First-principles data

Q: What does ωB97M-V//r2SCAN+rVV10 give for the reaction SiH2(g) → SiH2* (addition to dangling bonds; the Si atom bridges the two sites) at two bonded surface atoms (bare Si and bare C) on otherwise H-saturated 4H-SiC(11-20) (surface cell area 1.07 nm²) (remark: not checked against measurements; a structure isn't fully relaxed)?
A: The energy of the product relative to the separated reactants is -3.27 eV.

Task: estimate the r2SCAN+rVV10//rev-vdW-DF2 result for CH2C(C)CH2* → CH2C(C)CH* + H* on the Al-terminated RuAl(100) surface (remark: not checked against measurements).
Answer: ΔE of reaction with adsorbates at infinite separation 1.70 eV